LDA gives a neutral missing Mg atom (v_Mg) in Cu1 Mg1 Si1 [P31m] (27-atom cell) a DOS near E_F (about ±0.4 eV) of 0.395 states/eV per atom.
PBE0 gives Cs2 Pd1 S2 [Immm] a calculated width of the largest electronic gap close to E_F of 2.993 eV and a calculated E_gap (HOMO-LUMO) of 2.993 eV.
r²SCAN predicts that a (110) slab of Hf1 In1 Sc2 [P4/mmm] (9.2 Å film) has a surface energy of 1.27 J/m2.
r2SCAN+D3(BJ)-ATM+SOC predicts that Si substituting for Al (next to 8 Al and 4 Rh) in Rh2Al5 [P63/mmc] (1 in 20) (remark: doubtful: it includes the strain energy of another functional's geometry) has a substitutional energy of 0.84 eV.
r2SCAN+SOC predicts that a (11-20) slab of Al1 C2 Ta2 Zr3 [P3m1] (6.3 Å film) has a work function of 3.24 eV.
GGA-PBEsol gives VCoPtPd [I-4m2] (remark: doubtful) an elastic tensor component C12 of 228.3 GPa, an elastic tensor component C13 of 180.1 GPa, an elastic tensor component C33 of 346.2 GPa, an elastic tensor component C44 of 144.4 GPa, a maximum spin magnetic moment on a single atom of 1.077 μB and a Poisson's ratio (Hill) of 0.325.
N12 predicts that B4 Nb2 Sc1 [Immm] has a DOS near E_F (about ±0.2 eV) of 0.240 states/eV per atom.
GGA-PBEsol gives a neutral Se interstitial in ZnIn3AsSe4 [P1] (36-atom cell, from the pure elements) a defect formation enthalpy ΔH_f of 1.37 eV.
r²SCAN predicts that Cs4Mg2Pb2AsP3 [Fmm2] has a volume of 33.4 Å^3/atom.
HSE gives Ag2 Ni10 Sb3 Zn1 [P4mm] (middle pair) (remark: doubtful: it includes the strain energy of another functional's geometry) an E(pair) − E(isolated defects) of -1.201 eV.
r²SCAN gives the (100) surface of TiNbSb [I4mm] (3.5 Å film) a DOS near E_F (about ±0.2 eV) of 0.834 states/eV per atom.
HSE predicts that Ge3 Mg1 Rh4 Sr2 [P-4m2] has a DOS near E_F (about ±0.4 eV) of 0.330 states/eV per atom.
LDA gives Lu2NbVO8 [I-4m2] an orientationally averaged effective hole mass (harmonic average) of 4.399 m_e.
r²SCAN predicts that a (100) slab of C1 Fe2 Si1 U1 [Cmcm] (3.7 Å film) (remark: doubtful) has a net magnetic moment μ of 0.06 Bohr magnetons per atom.
r²SCAN gives Ti2NiZn5 [I4/mmm] an incompressibility of 124 GPa.
r²SCAN predicts that Ag substituting for Ni (next to 12 Ni) in CrNi7 [Fm-3m] (1 in 28) has a substitutional energy of 1.11 eV.
r²SCAN gives neutral interstitial S (S_i) in Ca3 S8 Sc3 Zn1 [R-3m] (60-atom cell) a largest host-atom relaxation distance of 0.403 angstrom.
GW (G0W0 from r2SCAN) predicts that an atomically thin sheet of C2N2H5Cl [Cmc21] (1 layer) (remark: doubtful) has a calculated minimum direct energy gap of 9.941 eV.
GGA-PBEsol gives a (001) slab of Fe4 P2 Sc1 [P42/mnm] (3.5 Å film) a work function of 4.45 eV.
HSE predicts that a (110) slab of Co1 Ga1 Mn1 Ru1 [F-43m] (8.2 Å film) (remark: doubtful: it includes the strain energy of another functional's geometry) has a surface energy of 1.43 J/m2.
MACE-MPA-0 (machine-learned potential) gives a (110) slab of Co4 Ni1 Pt5 [P4/mmm] (3.8 Å film) a surface energy of 2.03 J/m2.
LDA predicts that a neutral missing S atom (v_S) (site 4 of 4) in S7 Sc5 [C2/m] (36-atom cell, Sc-rich) (remark: doubtful: it includes the strain energy of another functional's geometry) has a defect formation enthalpy ΔH_f of 0.46 eV.
GGA-PBEsol gives a neutral missing In atom (v_In) (site 4 of 7) in Al1 As7 In7 P1 [Pmm2] (32-atom cell, from the pure elements) a defect formation enthalpy ΔH_f of 3.50 eV.
HSE gives a (010) slab of Br3 K1 Tl2 [Immm] (6.5 Å film) a calculated minimum direct energy gap of 4.157 eV.